1. Al3Pd12Cr [P4/mmm]: r²SCAN mean Bader atomic volume of chromium 10.7 Å3, mean Bader atomic volume of palladium 16.7 Å3, mean Bader atomic volume of aluminum 7.3 Å3
2. Cu4(NH3)(CN2)2 [P63mc]: r²SCAN bulk modulus 45 GPa